hybrid DFT (HSE06) predicts that In4As3Bi in P-43m has a volume of 30.8 Å³ per atom.
rVV10 predicts that Pt3STe3Se2 in R3 has a density of states within about 0.4 eV of the Fermi level of 0.346 states/eV per atom, a shear modulus (Hill average) of 30.82 GPa, a Young's modulus (Hill average) of 78.69 GPa, an elastic constant C11 of 148.9 GPa, an elastic constant C12 of 51.64 GPa and an elastic constant C13 of 37.38 GPa.